Computed values

the aqueous cleavage of the Si-C bond of Si(OH)2F-CH3 (a cluster model of a low-k organosilicate) by water (helped by NH3), 3 further explicit waters, etchant at 1 mol/L, associative path
functional: PBE0-D3(BJ)/SMD//B3LYP-D4
remark: this method missed its lab check; the change with temperature is unreliable
log10 of the Eyring rate per bond in s⁻¹ (80 °C, 1 mol/L of etchant): -10.4

wurtzite GaN (P63mc), Sc on Ga's site next to a vacancy of Ga, charge -1, spin 1, about Cs symmetry, nucleus: N with 2 Ga at 1.85 Å and 1 Sc at 1.97 Å, 3.4 Å from the atom with the most spin
functional: PBEsol on HSE06 geometries
isotropic ¹⁴N hyperfine coupling a: 3.62 MHz
axial ¹⁴N hyperfine coupling b (A∥ = a + 2b): 3.22 MHz
quadrupole coupling eQVzz/h of ¹⁴N: 1.49 MHz
net spin on the atom (in its Voronoi cell): 0.150 electrons

amorphous mixed oxide of indium, gallium and zinc in the atomic proportions 1:3:2, O atom (neighbours Ga at 1.91 Å (which has 4 O), Zn at 1.97 Å (3 O), Zn at 2.15 Å (4 O), In at 2.16 Å (5 O)), defect-free, melt-quenched sample 8, broadened by 1 eV, energy scale aligned to the experimental peak of ZnO
functional: r²SCAN with half a core hole
remark: not checked against measurements; a learned potential made the glass
peak cross-section of the O K-edge absorption (1st of 2 peaks): 1.07 Mb
peak cross-section of the O K-edge absorption (2nd of 2 peaks): 0.96 Mb

aqueous NH₃-assisted H₂O₂ oxidation of the Ge-H bond of GeH₂(GeH₃)-H, a cluster model for germanium, extra explicit H2O: 3, etchant: 1 M and preassociated, oxidation: single-step
functional: ωB97M-V/C-PCM//B3LYP-D4
remark: this method missed its lab check; B3LYP-D4 and ωB97M-V disagree, so the saddle may be misplaced; probably too high, as this functional overestimates saddles with a long O-O bond; ωB97M-V's barriers for Ge and SiGe are far above those from measured etch rates
Gibbs energy barrier at 25 °C (largest rise from the reactants or any minimum reached first): 179.0 kJ/mol
log10 of the Eyring rate per bond in s⁻¹ (25 °C, 1 mol/L of preassociated etchant): -18.6

dissociation of CH₃CH₂CH₂C* into CH₃CH₂CHC* and H* on the Si-terminated HfSi(210) surface (lattice parameters b < c < a)
functional: harmonic transition-state theory on optB88-vdW//rev-vdW-DF2
remark: the same calculation in rev-vdW-DF2 missed its lab check on barriers
log10 of the forward rate constant in s⁻¹ (200 °C): 7.9
log10 of the forward rate constant in s⁻¹ (300 °C): 8.8
log10 of the forward rate constant in s⁻¹ (400 °C): 9.5
log10 of the backward rate constant in s⁻¹ (300 °C, per site at unit coverages): 9.1

amorphous mixed oxide of indium, gallium and zinc in the atomic proportions 1:4:1, O atom (neighbours Ga at 1.88 Å (which has 5 O), Ga at 1.91 Å (6 O), Ga at 2.02 Å (5 O)), defect-free, melt-quenched sample 1, broadened by 1 eV, energy scale aligned to the experimental peak of ZnO
functional: r²SCAN with half a core hole
remark: not checked against measurements; a learned potential made the glass
peak cross-section of the O K-edge absorption (1st of 2 peaks): 1.16 Mb
peak cross-section of the O K-edge absorption (2nd of 2 peaks): 1.20 Mb

initially bare W(110), then modified (added F: 7.1 per nm²), recoil ejection of W from the surface, kick along the outward normal to the W atom, which has 10 W-W and 2 W-F bonds to the surface and lies 1.55 Å below the highest atom, 0.85 nm² cell at 0 K, one trajectory after a recoil of 11.98 eV, the departing fragment being the kicked atoms with any ligands that hung on them, less any that have broken away
functional: r²SCAN molecular dynamics
kinetic energy of the departing fragment along the normal (at 169.57 fs): 0.85 eV
kinetic energy of the departing fragment along the normal (at 231.68 fs): 0.36 eV
kinetic energy of the departing fragment along the normal (at 316.67 fs): 0.26 eV

clean (001) surface of germanium with 2×1 periodicity, reaction GeH4(g) → GeH3* + H* (dissociative adsorption; GeH3 goes to the B atom and H to the Ge atom) at the two atoms of one dimer (bare Ge and bare B), periodic surface cell, 2.56 nm²
functional: r²SCAN+rVV10
remark: the saddle may be that of another motion
Ge-B distance at the transition state (a bond that the reaction forms): 3.28 Å
H-Ge distance at the transition state (a bond that the reaction forms): 3.09 Å
Ge-H distance at the transition state (a bond that the reaction breaks): 1.55 Å
lower bound on the transition state's imaginary frequency: 148 cm-1

OH-terminated α-cristobalite SiO₂(101) bearing 4.9 single Si–OH groups per square nanometer, O atom (in C3H11AlNO3; bonded to H and O; accepting an H bond from O) of the adsorbed product of the step O-AlH2(NMe3)* + O3 → O-AlH(NMe3)(OOOH)* (earlier: AlH3(NMe3) binds at O-H and loses H as H2), adsorbate coverage of 0.61 per nm²
functional: r²SCAN ΔSCF on r²SCAN+rVV10 geometries
remark: not checked against measurements; the product may have lower forms
initial-state part of the O 1s shift (relative to O bonded to O in gaseous O3): -0.05 eV

clean AlN(101̄0) surface, Ga atom (bonded to 3 C, and to N of the surface) of intact adsorbed GaEt3, adsorbate coverage of 1.08 per nm²
functional: r²SCAN+rVV10
remark: at best metastable, as a reacted form is lower
shortest bond length Ga-C: 1.98 Å
longest bond length Ga-C: 2.31 Å
bond length Ga-N (to the surface): 1.97 Å
height above the adsorbate-free surface's top heavy atom: 2.0 Å

scandium trialuminide (Al₃Sc) (Pm3̄m), L12 structure, shear along [112̄] on (111) at a constant negative pressure of −2 GPa, other stresses relaxed, stress and strain taken relative to the hydrostatic state
functional: r2SCAN
shortest Al-Al distance (among the unstrained crystal's neighbours, at the highest stress): 2.87 Å
longest Al-Al distance (among the unstrained crystal's neighbours, at the highest stress): 3.29 Å
shortest Al-Sc distance (among the unstrained crystal's neighbours, at the highest stress): 2.87 Å
longest Al-Sc distance (among the unstrained crystal's neighbours, at the highest stress): 3.29 Å

Sc-substituted polar orthorhombic HfO₂ with Sc on 6.25% of cation sites and 1.56% of the O sites vacant to compensate it, (001) thin film, in-plane biaxial strain +2%, one Hf₃₀Sc₂O₆₃ quasirandom supercell, homogeneous ferroelectric switching along the Pbcm path in which O²⁻ penetrates the cation planes
functional: r²SCAN+rVV10
remark: not checked against measurements
switching barrier: 168.4 meV per formula unit
energy of the reversed state relative to the start, with the dopants left in place: 2.2 meV per formula unit
spontaneous polarization (half the charge switched along c): 69.9 μC/cm²